First-principles data

When SrNi4Sn2 (I4/mcm) is calculated with DFT (r2SCAN), the work of adhesion to MgO(001) (r2SCAN) is 0.34 J/m2.
We ran DFT (r2SCAN) on pyrite-type palladium diarsenide (partner: MgO(001), face: (1 0 0)) and found that its work of adhesion to MgO(001) (r2SCAN) is 0.19 J/m2, its wetting ratio on MgO(001) (r2SCAN) is 0.11 and its r2SCAN interfacial energy with MgO(001) is 1.79 J/m2.
When Ta2Ni9Cu (P4/mmm) is calculated with DFT (r2SCAN), the work of adhesion to MgO(001) (r2SCAN) is 0.59 J/m2.
We ran DFT (r2SCAN) on Sc6Fe2Pb (Immm) and found that its work of adhesion to MgO(001) (r2SCAN) is 0.78 J/m2, its r2SCAN interfacial energy with MgO(001) is 1.54 J/m2 and its wetting ratio on MgO(001) (r2SCAN) is 0.32.
We ran DFT (r2SCAN) on W7Mo (Im-3m) and found that its work of adhesion to MgO(001) (r2SCAN) is 0.52 J/m2.
When Zr3Ti2CuBi3 (P6_3/mcm) is calculated with DFT (r2SCAN), the work of adhesion to MgO(001) (r2SCAN) is 0.28 J/m2.
We ran DFT (r2SCAN) on Hf5ZnSn3 (P63/mcm) and found that its work of adhesion to MgO(001) (r2SCAN) is 0.70 J/m2.
When Nb5Sn (C2/m) (partner: MgO(001), face: (2 0 -1)) is calculated with DFT (r2SCAN), the work of adhesion to MgO(001) (r2SCAN) is 0.65 J/m2.